Calculated properties

compound & system & theory & remark & binding energy, positive = bound, referenced to 2 separate H interstitial atoms 4.9 Å into the amorphous InGa₃Zn₂O₈, at E_F = E_V(a-InGa₃Zn₂O₈) [eV] & binding energy (positive if bound) relative to 2 separate atoms of interstitial H 4.9 Å into the amorphous InGa₃Zn₂O₈, Fermi level at mid-gap of amorphous InGa₃Zn₂O₈ [eV] & interstitial-H binding energy (positive if bound) relative to 2 separate H_i 4.9 Å into amorphous InGa₃Zn₂O₈, Fermi energy at the a-InGa₃Zn₂O₈ CBM [eV] \\
\hline
V_O–2H complex near the interface of a-HfO₂ on a-InGa₃Zn₂O₈ & 1.4 angstroms inside the InGa₃Zn₂O₈ (amorphous) from interface 1 & DFT-HSE06 & one site in one model; includes a wider rearrangement of the stack; a lower structure may be missing; the passivant doesn't stay bonded at the defect; not checked against measurements & -0.58 & -0.58 & -0.58 \\